{"formula": "orthorhombic AsBeGaTe", "sg": "#31", "xc": "r2SCAN+rVV10", "remark": "without LO-TO splitting", "highest phonon wavenumber at q = 0 (without LO–TO splitting) [cm-1]": 505}
{"formula": "monoclinic Ga₂HfO₅", "sg": "#12", "xc": "HSE06 hybrid DFT", "calculated minimum direct energy gap [eV]": 5.06, "density [g/cm³]": 6.39, "E_hull (compound itself excluded from the hull) [meV atom⁻¹]": 62}
{"formula": "triclinic As₄BaCs₄O₁₂Sr₃", "sg": "#1", "xc": "r2SCAN meta-GGA", "elastic shear modulus [GPa]": 10, "elastic modulus [GPa]": 25}
{"formula": "monoclinic NbO₂", "sg": "#14", "case": "(001) face", "xc": "r2SCAN+rVV10", "workfunction [eV]": 4.8}
{"formula": "Ti9O2N4", "sg": "P-3c1", "xc": "r2SCAN meta-GGA", "elastic shear modulus [GPa]": 139, "elastic modulus [GPa]": 347}
{"formula": "Mg2VO3", "sg": "P-3m1", "case": "temperature: 300", "xc": "Boltzmann equation in PET-OMat, on a structure that the potential relaxed and DFT didn't", "fractional contribution of the wave-like channel to κ_ph at T = 300 K from the BTE using a machine-learning potential (MLP) [%]": 1.64, "relative weight of the four-phonon channel in the scattering of phonons that carry heat, from MLIP-based Boltzmann transport at 300 K [%]": 11.5, "phonon MFP at 50% of cumulative κ_L at 300 K from the Boltzmann transport equation with an MLIP [nm]": 17.9, "phonon thermal conductivity along a at 300 K from the BTE with MLIP force constants [W m-1 K-1]": 22.27, "MLIP-BTE κ_l ∥ b at 300 K [W m-1 K-1]": 22.27, "lattice thermal conductivity κ_L in the c direction at 300 K from the phonon BTE with a machine learning interatomic potential [W m-1 K-1]": 17.80}
{"formula": "orthorhombic B₃C₉Li₄", "sg": "#38", "xc": "r2SCAN meta-GGA", "total magnetic moment per atom [μB/atom]": 0.0}
{"formula": "monoclinic Se₃Ti", "sg": "#11", "xc": "HSE06 hybrid DFT", "calculated band-gap energy [eV]": 0.5}